interstitial H close to the a-SiO₂/(2̄01)-oriented β-Ga₂O₃ interface, 5.2 Å into the β-Ga2O3 from interface 1, bonded to 1 O at charge +1, bonded to 1 Ga at charge -1 by HSE06 (remark: one site in one model; one charge is only metastable; the H stays a proton, with its electrons on the stack's own atoms; its depth differs with its charge; this method missed its lab check; includes rebonding) -> vertical level above valence band of β-Ga2O3 (charge 0 to +1) 3.10 eV, relaxation energy after the vertical transition (charge 0 to +1) 1.86 eV, mass-weighted displacement ΔQ between the charge states (+1/0) 7.3 amu^½ Å